{"formula": "TiNaCsO3", "sg": "Cmcm, No. 63", "case": "vanadium incorporated on the Ti sublattice, 1 of 8 replaced", "xc": "DFT (PBEsol)", "remark": "doubtful", "calculated widest DOS gap near the Fermi level EF [eV]": 2.699}
{"formula": "MnCrAs", "sg": "P4/nmm, No. 129", "case": "point defect Ti(Mn), 1 of 8 replaced", "xc": "MACE-MPA-0 (machine-learned potential)", "substitutional energy [eV]": -0.9}
{"formula": "Co3Ir4Ru", "sg": "P4/mmm, No. 123", "xc": "DFT (PBEsol)", "transverse elastic wave velocity in the polycrystal [km s⁻¹]": 3.406, "elastic Debye temperature θD [K]": 483.5}
{"formula": "Sn2AuSb", "sg": "R-3m, No. 166", "case": "(11-20) slab, 8.4 Å thin film", "xc": "TM", "remark": "doubtful: it includes the strain energy of another functional's geometry", "surface formation energy [J m⁻²]": 0.7}
{"formula": "Fe4ZrHf2Ge4", "sg": "C2/m, No. 12", "case": "point defect Zr(Hf)^{0}, calculated in a cell of 33 atoms", "xc": "DFT (r2SCAN)", "remark": "doubtful: the cells may differ in a second way, such as a distortion that only some of them made, so their differences needn't come from the stated change", "maximum host-atom displacement Δr_max [angstrom]": 0.198}
{"formula": "Sr2CdTeO6", "sg": "C2/m", "case": "(010) surface, 8.6 Å film", "xc": "DFT (PBEsol)", "surface formation energy [J m⁻²]": 1.0}
{"formula": "Zn4Cu4Ca", "sg": "I4/m, No. 87", "case": "(1 0 1) slab, 15.1 Å thin film", "xc": "hybrid DFT (HSE06)", "remark": "doubtful: it includes the strain energy of another functional's geometry", "surface formation energy [J m⁻²]": 1.1}
{"formula": "Pd2ZrO6", "sg": "P-31m, No. 162", "case": "point defect Pt(Pd), 1 of 6 replaced", "xc": "PBEsol+DMFT", "largest long-lived d-shell local moment in the paramagnetic state [Bohr magnetons]": 0.042, "largest unscreened (instantaneous) d-shell local moment [Bohr magnetons]": 1.101}